formula, symmetry, case, theory, remark, result, observed
hexagonal PbNi4CaSi2, "P-6m2, no. 187", -, r²SCAN, -, calculated VBM–CBM gap 0.00 eV, -
orthorhombic ordered Ge0.5Si0.5O2, "Cmmm, no. 65", -0.75% uniaxial strain along [100], GW (G0W0@PBE), -, calculated lowest direct bandgap 5.599 eV, -
monoclinic ordered Zr0.25Ti0.75Si, "Pm, no. 6", +1.5% shear strain between [001] and [010], PET-OMat-S (machine-learned potential), -, total energy per atom referenced to zero strain 1.518 meV/atom; shear stress 2.058 GPa, -
wolframite nickel(II) tungstate, -, +1.5% uniaxial strain along [001], PBEsol, -, electron effective mass m* 0.82 mₑ, -
Ga3Te2Se, -, "sheet, +4.5% biaxial strain in its plane", r2SCAN+rVV10, doubtful, IP 5.51 eV, -
hexagonal CuNi4La, "P-6m2, no. 187", "+1.5% uniaxial strain along [0001], other dimensions held", CHGNet 0.3.0 (machine-learned potential), -, total energy per atom referenced to zero strain 1.753 meV/atom; uniaxial stress σ (positive in tension) 2.507 GPa, -
Heusler LiAg2Sn, Fm-3m, -, PET-MAD-S 1.6 (machine-learned potential), -, softest optical mode frequency at q = 0 (negative if unstable) 85.26 cm⁻¹, -
rhombohedral copper antimony disulfide, "R3m, no. 160", -, PET-OMat-S (machine-learned potential), -, formation energy per atom -0.03 eV per atom, "CuSbS2 (Pnma): formation enthalpy -119 kJ/mol (298 K, EMF)"
LuGaO3, P3m1, "-3.6% biaxial strain in the (0001) plane, other dimensions held", MACE-MPA-0+D3(BJ) (machine-learned potential), -, "total energy per atom referenced to zero strain 44.38 meV/atom; average in-plane normal stress (+ tensile, − compressive) -17.79 GPa", -
tetragonal silicon diselenide, "I-42d, no. 122", -, PBE, -, volumetric mass density 3.744 g/cc; mean nearest-neighbor separation 2.312 angstrom; a-axis lattice constant 5.986 angstrom; unit-cell edge length c 9.210 angstrom; mean distance between the selenium site and the 2 closest atoms 2.312 angstrom, SiSe2 (Ibam): density 3.65 g/cm³
rhombohedral Sn2Mg2As3, "R3m, no. 160", -2% biaxial strain in the (10-10) plane, PBE, -, calculated VBM–CBM gap 0.00 eV, -
orthorhombic Hf3PbC2Ge2, "Cmm2, no. 35", -, PBEsol, -, average DOS within approximately ±0.2 eV of the Fermi level 0.587 states/eV per atom, -